Computed values

Mg2BN2Br (P-6m2)
functional: DFT-HSE06
computed band gap: 4.01 eV

NiPdO2 (Pmmm)
functional: DFT-HSE06
computed band gap: 0.95 eV

GaAl3P4 (P3m1)
functional: DFT-HSE06
computed band gap: 2.44 eV

Na3W2O7 (P4_2/mnm)
functional: r2SCAN+rVV10
computed band gap: 0.00 eV

Tl2In2(PO4)2(SO4) (P2_12_12_1)
functional: DFT-HSE06
computed band gap: 5.74 eV

Zn3GeP2Se2 (I-42d)
functional: DFT-HSE06
computed band gap: 1.57 eV

LaCu3Mo6As2S6 (R-3)
functional: DFT-HSE06
computed band gap: 0.53 eV

calcite-type GaBO3 (R-3c)
functional: DD-RSH-CAM with spin-orbit coupling
computed band gap: 7.99 eV

PtSnS (Pca2_1)
functional: DD-r2SCANH with spin-orbit coupling
computed band gap: 1.00 eV

KCuSiTe3 (P2_13)
functional: DFT-HSE06
computed band gap: 1.85 eV

α-SnO (P4/nmm)
functional: PBE0
computed band gap: 1.40 eV
measured: band gap = 0.7 eV (indirect, approximate)

Sc2Hf5O13 (R3)
functional: DFT-HSE06
computed band gap: 5.95 eV

Ni4O3(O2) (R-3m)
functional: r2SCAN+U
computed band gap: 2.69 eV

Ca5Sb2Te2 (Cmce)
functional: DFT-HSE06
computed band gap: 1.25 eV

As2O5 (P4_12_12)
functional: DFT-HSE06
computed band gap: 3.72 eV

Cu2MnSnO4 (P2/m)
functional: r2SCAN+U
computed band gap: 0.64 eV